{"compound": "manganous sulfide", "space_group": "R-3m", "system": "(0001) plane strained biaxially by -2.25%, remaining dimensions unchanged", "method": "PBE", "mean nearest-neighbour (NN) spacing [Å]": 2.527, "shortest center-to-vertex distance in the Mn coordination polyhedron [Å]": 2.527, "maximum first-shell bond length around manganese [Å]": 2.527}
{"compound": "gamma-HMnO2", "space_group": "P21/c", "system": "+1.5% shear strain between [100] and [010]", "method": "r2SCAN", "mean nearest-neighbour (NN) spacing [Å]": 1.372, "shortest center-to-vertex distance in the O coordination polyhedron [Å]": 1.015, "maximum first-shell bond length around oxygen [Å]": 1.576}
{"compound": "Au5Sb", "space_group": "R32", "system": "(0001) plane strained biaxially by +1.6%, remaining dimensions unchanged", "method": "PBEsol", "mean nearest-neighbour (NN) spacing [Å]": 2.894, "shortest center-to-vertex distance in the Sb coordination polyhedron [Å]": 2.946, "maximum first-shell bond length around antimony [Å]": 3.042}
{"compound": "Sc3Ta3Cd2", "space_group": "P-4m2", "system": "+2% biaxial strain in the (100) plane, other dimensions held", "method": "PBE", "mean nearest-neighbour (NN) spacing [Å]": 3.009, "shortest center-to-vertex distance in the Ta coordination polyhedron [Å]": 2.950, "maximum first-shell bond length around tantalum [Å]": 3.238}
{"compound": "GeZrBi2Br2", "system": "2D sheet, in the HfZrBi2Br2 lattice", "method": "PBE", "mean nearest-neighbour (NN) spacing [Å]": 2.822, "out-of-plane distance between the outermost atoms [Å]": 4.122, "average Ge-site bond length (8 nearest neighbors) [Å]": 3.035}
{"compound": "digallium trisulfide", "system": "2D sheet", "method": "PBE", "mean nearest-neighbour (NN) spacing [Å]": 2.422, "out-of-plane distance between the outermost atoms [Å]": 5.726, "unit-cell edge length a [Å]": 3.566, "average Ga-site bond length (6 nearest neighbors) [Å]": 2.518}
{"compound": "KYS2", "space_group": "R-3m", "system": "+1.5% axial strain along [11-20] at fixed cross-section", "method": "r2SCAN", "mean nearest-neighbour (NN) spacing [Å]": 2.871, "shortest center-to-vertex distance in the K coordination polyhedron [Å]": 3.192, "maximum first-shell bond length around potassium [Å]": 3.216}
{"compound": "GaAl3B2As6", "space_group": "Cm", "system": "(001) plane strained biaxially by -1.5%, remaining dimensions unchanged", "method": "PBE", "mean nearest-neighbour (NN) spacing [Å]": 2.241, "shortest center-to-vertex distance in the Al coordination polyhedron [Å]": 2.393, "maximum first-shell bond length around aluminum [Å]": 2.514}